{"compound": "NaAlSe2", "space_group": "I-42d", "method": "HSE06", "calculated maximum gap around the Fermi energy [eV]": 3.697, "calculated HOMO-LUMO gap [eV]": 3.697}